DFT results

r²SCAN, against HSE06's band edges gives Be on Al's site in ZnAlON (P21/c) a defect's acceptor level, above the valence-band top of 1.60 eV and a defect's deepest level, from the nearer band edge of 1.60 eV.